Calculated properties

At the r2SCAN meta-GGA level, ZrMgSb [P4/nmm, #129] shows a phonon-limited basal-plane resistivity at 300 K of 10.10 μΩ·cm, a c-axis ρ_e-ph at 300 K of 263.8 μΩ·cm, an electron-phonon coupling strength λ of 0.100 and an electron MFP at 300 K of 22.76 nm. According to MS-B86bl, SrGe2Se3 [P-3m1, #164] has a computed energy band gap of 1.0 eV. According to OFR2, GaAl3Te2SeS [Cm, #8] has a m_e* of 0.36 m_e. According to DFT (PBEsol), Sr4GeSn [R-3m, #166] has a m_e* of 0.49 m_e. According to DFT-LDA, K2SnHfTeSe3 [Pm] (remark: doubtful: it includes the strain energy of another functional's geometry) has an E_f of -1.0 eV atom⁻¹. At the HSE06 hybrid DFT level, Zn3Al [R-3m, #166] ((0001) in-plane biaxial strain of -3%) (remark: doubtful: it relaxed to a cell whose proportions differ from the given one's by over 8%) shows a computed energy band gap of 0.0 eV. At the HSEsol level, omega-titanium (under uniaxial strain of +0.75% in the [0001] direction) shows a computed energy band gap of 0.0 eV. In the lab, unstrained Ti (hexagonal) shows a band gap of 0 eV (a metal, no gap). At the DFT (PBEsol) level, GaSb [Fm-3m] shows a density of electronic states g(E) within roughly 0.2 eV on either side of the Fermi level of 0.542 states/eV per atom and an average v_F of 11.74 10⁵ m/s.